Computed values

According to r2SCAN, AlPa$_3$ (I4/mmm) has a V/N of 22.8 Å3/atom.